Cd1 Pb1 Te2 (R-3m), (11-20) surface, d_slab = 8.8 Å / GGA-PBEsol / mean nearest-neighbour (NN) spacing 2.851 Å / distance between the top and bottom atomic planes of the slab 7.417 Å / minimum atomic pair distance r_min 2.777 Å
Ag2GeO3 (Pmmn), (100) surface, 9.1 Å film / GGA-PBE (remark: doubtful: it includes the strain energy of another functional's geometry) / surface energy 0.52 J/m2
Hg1 P4 (P21/c), (010) surface, d_slab = 7.8 Å / r2SCAN meta-GGA / E_vac − E_CBM 4.45 eV
AgSbI4 (P3m1) / PBE+D3 (remark: doubtful: the average over energy may be far from the value at the Fermi level itself, and can even change the other way) / density of states within about 0.4 eV of the Fermi energy 0.448 states/eV per atom
Cr1 Mn2 Se3 (Immm) / GGA-PBEsol / volume per atom 18.1 A^3/atom
Mo2 S3 Se1 (P3m1), neutral molybdenum-on-sulfur antisite (site 3 of 3), 24-atom supercell, elemental reference states / r2SCAN meta-GGA (remark: doubtful: it includes the strain energy of another functional's geometry) / energy of formation 4.98 eV
H2 Mg1 Ni1 (P4/mmm), neutral magnesium monovacancy, biaxially strained by +1% in the (001) plane (ordered-cell indices), supercell of 32 atoms, chemical potentials of the pure elements / MACE-MPA-0 (machine-learned potential) / energy of formation 0.96 eV
hexagonal rhenium diboride / DFT-LDA / density of states within about 0.4 eV of the Fermi energy 0.221 states/eV per atom
InGaAs2, (100) film, about 12 Å thick ({11-20} on the underlying hexagonal axes), with Sb for the outermost As / GGA-PBEsol / ionization energy 4.88 eV
La2 Na2 O1 Sb2 (Imm2), (100) surface, d_slab = 11.7 Å / GGA-PBE / mean nearest-neighbour (NN) spacing 2.702 Å / distance between the top and bottom atomic planes of the slab 9.651 Å / minimum atomic pair distance r_min 2.199 Å
Co1 Fe2, film, in (001) orientation,, thickness ≈ 12 Å, indexed as {110} in the underlying cubic cell / GGA-PBE / density of states within about 0.2 eV of the Fermi energy 0.793 states/eV per atom / spin polarisation of the electronic states near the Fermi level -55.55 % / largest single-site spin moment (m_max) 2.703 μ_B
Mo1 Pt3 S1 Se4 Te3 (Pm) / rev-vdW-DF2 / density of states within about 0.4 eV of the Fermi energy 0.615 states/eV per atom
tetragonal yttrium oxide chloride (P4/nmm), (100) surface, d_slab = 5.9 Å / GGA-PBE / E_vac − E_CBM 3.21 eV
AuAgIn (R3m), (11-20) surface, 4.7 Å film / DFT-LDA / theoretical energy gap 0.00 eV
2H-ScCuO2 (P63/mmc) / GGA-PBEsol / E_form -2.41 eV per atom
CuPt-ordered In2PAs (R3m) / PBE0 / theoretical max. energy gap near E_F 1.748 eV / theoretical energy of the lowest unoccupied state relative to the highest occupied state 1.748 eV
orthorhombic GeS (Pnma), sheet, 2 layers / rev-vdW-DF2 / cleaving energy 0.50 J/m2
Sb1 Sc1 Se2 Te1 (R3m) / PBE+D3(BJ) (remark: without LO-TO splitting) / highest optical phonon frequency at Γ 254 cm⁻¹
Pt1 Se4 Sn1, two-dimensional structure / r2SCAN meta-GGA / E_vac − E_CBM 4.67 eV
rock-salt magnesium selenide, (001) surface, d_slab = 13.6 Å / r2SCAN meta-GGA / mean nearest-neighbour (NN) spacing 2.684 Å / distance between the top and bottom atomic planes of the slab 11.12 Å / minimum atomic pair distance r_min 2.612 Å
Ni1 Sn2 Zn1 (P-3m1), (10-10) surface, d_slab = 3.7 Å / GGA-PBE / WF 4.26 eV
Al3 N1 P1 Sb1 (Cm) / GGA-PBEsol / density of states within about 0.4 eV of the Fermi energy 0.179 states/eV per atom
Mo1 O2 S2 W1 (Cmmm) / GGA-PBE / density of states within about 0.4 eV of the Fermi energy 0.556 states/eV per atom
Ga8 S4 Se1 Te3, two-dimensional structure / SevenNet-0 (machine-learned potential) (remark: doubtful: the cell and its end members may not have kept one structure) / mixing energy relative to isostructural Ga2SeS and Ga2TeS sheets -5.898 meV atom⁻¹
As1 In3 P2 (P3m1), neutral arsenic monovacancy, 24-atom supercell, elemental reference states / GGA-PBE (remark: doubtful) / energy of formation 2.23 eV
CuPt-ordered InGaSb2 (R3m), (11-20) surface, 6.8 Å film / r2SCAN meta-GGA / ionization energy 4.82 eV
Hf1 Li2 Na6 O6 (P1) / SevenNet-0 (machine-learned potential) / bulk modulus 61 GPa
CsCl-type cobalt monoaluminide / GGA-PBEsol (remark: doubtful) / density of states within about 0.4 eV of the Fermi energy 0.427 states/eV per atom
TaPO5 (C2/c) / r2SCAN meta-GGA / a-axis lattice constant 7.451 Å / lattice parameter b 7.375 Å / unit cell dimension c 7.422 Å
Br1 Cs1 F1 (I4/mmm), (110) surface, d_slab = 12.1 Å / DFT-LDA / ionization energy 5.83 eV
Pd1 Pt1 S2 (Pmm2), palladium-site bismuth (site 2 of 3), substitution level 1/6 / vdW-DF / theoretical energy of the lowest unoccupied state relative to the highest occupied state 0.000 eV
CuPt-ordered Ga2AsSb / PET-OMat-S (machine-learned potential) / E_form -0.21 eV per atom